First-principles data

r2SCAN meta-GGA run on ordered Na0.8Li0.2I (space group Immm) finished: mean electron mass = 0.29 m_e
r2SCAN-L run on InSbS4 (space group P2/m) finished: mean electron mass = 0.57 m_e
rVV10 run on ScTeI (space group Pmmn) (remark: doubtful) finished: mean electron mass = 0.85 m_e
DFT (PBEsol) run on Cd3Mg2ZnSe5Te (space group Cm) finished: mean electron mass = 0.10 m_e